Formula & System & Functional & Remark & Result \\
\hline
reaction Ir(cod)(Cp)* + O* → Ir(Cp)* + cyclo[CH(O)CH2CH2CHCHCH2CH2CH]* on Ir(111) & cod: 1,5-cyclooctadiene & harmonic transition-state theory on r2SCAN+rVV10//rev-vdW-DF2 & the same calculation in rev-vdW-DF2 missed its lab check on barriers; the path may rise further; only an estimate, as no saddle converged & log10(k_f/s⁻¹) at 200 °C, per site at unit coverages 10.3; log10(k_f/s⁻¹) at 300 °C, per site at unit coverages 10.8; log10(k_f/s⁻¹) at 400 °C, per site at unit coverages 11.1; log10 of the reverse rate constant in s⁻¹ at 300 °C, per site at unit coverages -8.2 \\
reaction Ti(Cp)* → Ti(cyclo[CCHCHCHCH])* + H* on Si-terminated C49-TiSi2(021) (axes a < c < b) & - & harmonic transition-state theory on rev-vdW-DF2 & this method missed its lab check on barriers & log10(k_f/s⁻¹) at 200 °C -7.3; log10(k_f/s⁻¹) at 300 °C -3.8; log10(k_f/s⁻¹) at 400 °C -1.4; log10 of the reverse rate constant in s⁻¹ at 300 °C, per site at unit coverages -1.3 \\
the reaction RhCl(CO)2* + AlI2* → Rh(CO)2* + AlClI2* on Al/Rh-terminated RhAl(110) & - & harmonic transition-state theory on RPBE//rev-vdW-DF2 & a pose with a barely broken bond is lower; close to its periodic image, so may depend on the cell's size & log10(k_f/s⁻¹) at 200 °C, per site at unit coverages 8.7; log10(k_f/s⁻¹) at 300 °C, per site at unit coverages 9.5; log10(k_f/s⁻¹) at 400 °C, per site at unit coverages 10.1; log10 of the reverse rate constant in s⁻¹ at 300 °C, per site at unit coverages 2.6 \\
surface reaction Al(CH₃)(ads) + H(ads) → Al(ads) + CH₄(ads) on Ru(101̄1) & - & harmonic transition-state theory on r2SCAN+rVV10//rev-vdW-DF2 & the same calculation in rev-vdW-DF2 missed its lab check on barriers; a lower path, on which other bonds change too, may exist & log10(k_f/s⁻¹) at 200 °C, per site at unit coverages -6.2; log10(k_f/s⁻¹) at 300 °C, per site at unit coverages -2.9; log10(k_f/s⁻¹) at 400 °C, per site at unit coverages -0.5; log10 of the reverse rate constant in s⁻¹ at 300 °C, per site at unit coverages 1.9 \\
COOH* → CO* + OH* on Si-terminated RhSi(011) (MnP-type, b < a < c) & - & harmonic transition-state theory on optB88-vdW//rev-vdW-DF2 & the same calculation in rev-vdW-DF2 missed its lab check on barriers; the saddle is mainly another motion than the bond's breaking & log10(k_f/s⁻¹) at 200 °C 4.7; log10(k_f/s⁻¹) at 300 °C 6.3; log10(k_f/s⁻¹) at 400 °C 7.3; log10 of the reverse rate constant in s⁻¹ at 300 °C, per site at unit coverages -4.2 \\
the reaction Rh(acac)3* + H* → Rh(acac)2* + Hacac* on Rh(111) precovered with 7.6 H per nm² & 1.57 nm² cell, Hacac: acetylacetone (enol), acac: acetylacetonate & harmonic transition-state theory on rev-vdW-DF2 & this method missed its lab check on clean surfaces' barriers; the barrier may be too high, as the path starts above the reactants' lowest state; DFT didn't follow the whole path; may be too fast, as any rise to the separated fragments isn't counted & log10(k_f/s⁻¹) at 200 °C, per site at unit coverages -5.2; log10(k_f/s⁻¹) at 300 °C, per site at unit coverages -1.6; log10(k_f/s⁻¹) at 400 °C, per site at unit coverages 0.9 \\
the reaction cyclo[C(CH2CH3)(SiH3)CHCHCHCH]* → cyclo[C(CH2CH3)(SiH2)CHCHCHCH]* + H* on Si-terminated NiSi2(111) & - & harmonic transition-state theory on optB88-vdW//rev-vdW-DF2 & the same calculation in rev-vdW-DF2 missed its lab check on barriers & log10(k_f/s⁻¹) at 200 °C 2.4; log10(k_f/s⁻¹) at 300 °C 4.5; log10(k_f/s⁻¹) at 400 °C 6.0; log10 of the reverse rate constant in s⁻¹ at 300 °C, per site at unit coverages -0.6; log10 of the reactive uptake coefficient per gas-surface collision at T = 300 °C -6.0 \\
*CHCHCHC → *CCHCHC + *H over Co(0001) & - & harmonic transition-state theory on RPBE//rev-vdW-DF2 & - & log10(k_f/s⁻¹) at 200 °C 9.1; log10(k_f/s⁻¹) at 300 °C 9.9; log10(k_f/s⁻¹) at 400 °C 10.4; log10 of the reverse rate constant in s⁻¹ at 300 °C, per site at unit coverages 8.9 \\